DFT results

Compound	Case	Method	Remark	Result
β-trisilicon tetranitride	rhenium substitutional on silicon, charge +2, spin 1/2, about Cs symmetry, nucleus: Re with 4 N at 1.84 to 1.87 Å, part of the defect and with the most spin	r2SCAN on HSE06 geometries	-	spin density integrated over the atom's Voronoi cell 0.643 electrons
*HCHO → *HCO + *H over Ir(100)	-	harmonic transition-state theory on r2SCAN+rVV10//rev-vdW-DF2	the same calculation in rev-vdW-DF2 missed its lab check on barriers	log₁₀ of the forward rate constant k_f (s⁻¹) at 200 °C 13.0; log₁₀ of the forward rate constant k_f (s⁻¹) at 300 °C 13.1; log₁₀ of the forward rate constant k_f (s⁻¹) at 400 °C 13.1; base-10 logarithm of the per-site reverse rate constant in s⁻¹ at 300 °C and unit coverages 5.5; common logarithm of the reaction probability per molecule striking the surface from the gas at 300 °C 0.0
amorphous In-Ga-Zn oxide (In:Ga:Zn = 1:3:6)	Zn atom (neighbours O at 1.98, 2.03, 2.13 and 2.39 Å; H at 1.69 Å; nearest metal Zn at 2.84 Å; 1.69 Å from the defect) at interstitial H (charge -1; as H on metal; nearest metals Zn at 1.7 Å, Zn at 1.9 Å, Zn at 2.0 Å, Zn at 3.1 Å and Zn at 3.4 Å)	r²SCAN	not checked against measurements; a learned potential made the glass; usually not the lowest form at this charge; includes a lasting rearrangement of the glass; without the cell's charged background, about 0.2 eV higher per unit of positive charge; with the core hole its sign may differ	Zn 1s binding energy shift in the initial-state approximation, relative to the Zn mean in the pristine film 0.50 eV; initial-state zinc 1s core-electron binding energy minus that of the same atom without the defect 0.89 eV
6 Fe atoms clustered on an α-cristobalite SiO2(101) surface having 4.9 single surface hydroxyls (one OH per Si) per nm²	energetically best mounded or standing shape	r2SCAN+rVV10	may include a change of the surface itself	r_min(Fe-Fe) within the cluster 2.29 Å; nearest-neighbor distance to a surface O atom 2.13 Å; Bader net charge on the supported cluster (positive = electron-deficient) 0.17 e; Hirshfeld-partitioned net spin moment on the supported cluster 19.9 μB; cluster–substrate binding energy excluding the relaxation of the detached cluster (positive = bound) 1.53 eV
sapphire (aluminium oxide)	hafnium–silicon complex (Hf_Al–Si_Al), charge -1, spin 1/2, about C3 symmetry, nucleus: O with 4 Al at 1.83 to 1.99 Å, 4.14 Å from the atom with the most spin, mean of 3 alike	HSE06	this charge is never the stable one	¹⁷O isotropic hyperfine coupling constant -5.61 MHz; anisotropic part b of the ¹⁷O hyperfine interaction (A∥ = a_iso + 2b) -0.49 MHz; oxygen-17 quadrupole coupling constant (QCC) 2.14 MHz; electric field gradient asymmetry parameter 0.89; spin density integrated over the atom's Voronoi cell 0.003 electrons; atomic s spin population ρ_s (PAW sphere) 0.001 electrons
the reaction AlH3(N(CH3)3)* → AlH2(N(CH3)3)* + H* on Al/Rh-terminated RhAl(110) precovered with 5.9 Cl per nm²	1.01 nm² cell	r2SCAN+rVV10//rev-vdW-DF2	the same calculation in rev-vdW-DF2 missed its lab check on clean surfaces' barriers; the layer rearranges into a higher form than its reference, and a lower one may exist	energy barrier for the surface reaction from the adsorbed initial state 0.21 eV; transition-state energy referenced to the vapour-phase reactant -2.98 eV; ΔΔE_TS (covered − clean, each vs. gas phase) 0.57 eV
W(110)/m-HfO2(010)/W(110) stack with 5.6 extra O atoms per nm²	H on O's site (1.8 Å into the monoclinic HfO2(010) from the electrode's outer plane; nearest its centre are H at 0.0 Å, W at 1.9 Å and Hf at 2.1 Å) in a stack	PBEsol on r2SCAN geometries	atoms' shifts narrowly missed their lab check; one small model of the interface; includes a wider rearrangement of the stack	initial-state W 4f core-electron binding energy shift (ΔCEBE) induced by the defect on one atom lying 3.3 Å from its centre, the higher in value of 2 classes at that radius 0.20 eV; defect-induced O 1s BE shift in the initial-state approximation (one atom, 3.3 Å from the defect center) 0.03 eV; defect-induced O 1s BE shift in the initial-state approximation (one atom, 3.4 Å from the defect center) -0.13 eV; defect-induced O 1s BE shift in the initial-state approximation (one atom, 3.6 Å from the defect center) -0.79 eV
zinc blende ZnS	fully relaxed cell	r2SCAN+rVV10	-	mean Bader net atomic charge on zinc 0.97 e; mean Bader net atomic charge on sulfur -0.97 e
the reaction Al(CH3CH(CH2)CH3)3* + RuCl4* → Al(CH3CH(CH2)CH3)3Cl* + RuCl3* on Al-terminated RuAl(100)	-	RPBE//rev-vdW-DF2	a lower minimum lies just before the saddle; further bonds break past the saddle	reaction barrier referenced to the separately adsorbed reactants 0.67 eV
reaction Ru(C2H5)Cp(CO)2* → Ru(CH3CH)Cp(CO)2* + H* on Ru(0001) precovered with 10.1 O per nm²	cell cross-section 1.59 nm^2	RPBE//rev-vdW-DF2	the barrier may be too high, as the path starts above the reactants' lowest state; any barrier to entering the layer is left out	transition-state energy referenced to the vapour-phase reactant 3.05 eV
monoclinic hafnium dioxide	lanthanum–tungsten complex (La_Hf–W_Hf), charge -1, spin 1, about C1 symmetry, nucleus: Hf with 7 O at 2.04 to 2.24 Å, 3.38 Å from the atom with the most spin	PBEsol on HSE06 geometries	-	spin density integrated over the atom's Voronoi cell 0.011 electrons
pristine Re(0001)	ordered monolayer of the thiol C10H5F17S (R-SH → RS* + ½ H2, R = 1H,1H,2H,2H-perfluorodecyl)	optB88-vdW on rev-vdW-DF2 geometries	this kind of calculation missed its lab check	SAM packing density with the lowest energy per adsorbate (2.54 vs 3.05 vs 3.81) 3.05 molecules/nm²